Within DFT (PBEsol), Mg/Zr co-doped rocksalt GaN with 16.7% Mg and 16.7% Zr on the cation sites (fully relaxed Ga$_{32}$Mg$_{8}$Zr$_{8}$N$_{48}$ supercell, one special quasi-random structure) (remark: the same calculation in r2SCAN+rVV10 missed its lab check) is found to have a ΔE vs. wurtzite (B4) of 372.9 meV per formula unit.
Within harmonic transition-state theory on optB88-vdW//rev-vdW-DF2, the surface reaction between MoBr$_{4}$* and BH$_{2}$* giving MoBr$_{3}$* and BH$_{2}$Br* on molybdenum (110) (remark: the same calculation in rev-vdW-DF2 missed its lab check on barriers; only an estimate, as no saddle converged; a reactant or product has no intact minimum; further bonds break past the saddle) is found to have a log10(k$_{f}$/s⁻¹) at 200 °C, per site at unit coverages of 3.8, a log10(k$_{f}$/s⁻¹) at 300 °C, per site at unit coverages of 5.1 and a log10(k$_{f}$/s⁻¹) at 400 °C, per site at unit coverages of 6.1.
An O atom (neighbours In at 2.13 Å (which has 5 O), In at 2.15 Å (6 O), In at 2.23 Å (6 O), In at 2.35 Å (6 O)) in amorphous-phase In$_{2}$O$_{3}$ (non-defective cell, melt-quench realization 1, spectrum broadened by 1 eV, photon energies calibrated using the experimental ZnO peak) was studied in r²SCAN with half a core hole (remark: not checked against measurements; a learned potential made the glass), where its O K-edge absorption cross section at the 1st of 2 peaks equals 1.04 Mb and its absolute height of the 2nd of 2 peaks in the oxygen K-edge absorption spectrum equals 1.04 Mb.
Within LAK + Landauer transport, hydrogen at the asymmetric (10 $\bar{6}$ $\bar{4}$ 1)/(8 $\bar{6}$ $\bar{2}$ $\bar{9}$) grain boundary with 70° misorientation in hexagonal close-packed ruthenium (lowest-energy configuration found, 3.97 solute atoms/nm²) (remark: the same calculation in r2SCAN missed its lab check on pure metals' clean boundaries) is found to have a solute-induced increase in specific grain boundary resistance of 0.003 fΩ m², a resistance-area product of 0.769 fΩ m², a mean electron reflectivity seen from the (10 $\bar{6}$ $\bar{4}$ 1) grain of 52.0 %, a mean electron reflectivity seen from the (8 $\bar{6}$ $\bar{2}$ $\bar{9}$) grain of 57.7 % and a Landauer G/A of 0.7135 ×10¹⁵ S/m².